With HSE06+D3, we obtain for Ba<sub>2</sub>Cl<sub>2</sub>OS (C2) (with the lattice vectors of Ca<sub>2</sub>SOCl<sub>2</sub>) a computed band gap E<sub>g</sub> of 3.30 eV. With HSE06, we obtain for Al<sub>2</sub>Ga<sub>2</sub>Lu<sub>3</sub>N<sub>7</sub> (R3m) a computed band gap E<sub>g</sub> of 1.53 eV. Calculations on Al<sub>2</sub>B<sub>4</sub>PSb<sub>5</sub> (P3m1) with PBEsol yield an average volume per atom of 20.0 Å3/atom. With HSE06, we obtain for CdCsLaTe<sub>3</sub> (Cmcm) a heat of formation of -1.35 eV atom⁻¹. With PET-OMat-S (machine-learned potential), we obtain for Br<sub>3</sub>Rb<sub>2</sub>Tl (Immm) a heat of formation of -1.58 eV atom⁻¹. Calculations on AuPd2AgSn2 (P3m1) with HSE06 yield a density of states within about 0.2 eV of the Fermi energy of 0.278 states/eV per atom. With MACE-MPA-0 (machine-learned potential), we obtain for Co<sub>2</sub>Ni<sub>9</sub>Pt (P4/mmm) (external pressure of 4 GPa) a bulk modulus B of 246 GPa. With HSE06, we obtain for Ge<sub>3</sub>Se<sub>4</sub>Sn (R-3m) (remark: doubtful: it includes the strain energy of another functional's geometry) a heat of formation of -0.19 eV atom⁻¹.